Calculated properties

Formula & Space group & Functional & net magnetic moment μ [μ_B/atom] \\
\hline
orthorhombic La3Pt4Zn4 & #71 & r2SCAN & 0.00 \\
Na2UO4 & Cmmm & r2SCAN & 0.00 \\